* LaSc3Si3 (P63/mmc, hexagonal): DFT-r2SCAN mass per unit volume 3.90 g cm⁻³, formation energy with respect to competing phases 258 meV/atom, cohesive energy E_c 4.86 eV/atom, DOS at E_F 0.29 per eV per atom
* Cu2Ta2Se5 (Cmcm, orthorhombic): r2SCAN+rVV10 mass per unit volume 8.22 g cm⁻³, formation energy with respect to competing phases 164 meV/atom, cohesive energy E_c 4.83 eV/atom, DOS at E_F 0.44 per eV per atom